At the PBEsol ΔSCF on r2SCAN geometries level, Zn on Ga's site next to interstitial H in zinc-blende GaP [F-43m] (charge 0, atom: P with 1 H at 1.41 Å and 3 Ga at 2.36 Å, 1.4 Å from the defect) (remark: such values missed their lab check, which had only other elements; one k-point can split like atoms by about 0.3 eV) shows a P 2p core-level shift (CLS) referenced to the ideal bulk crystal of 0.53 eV.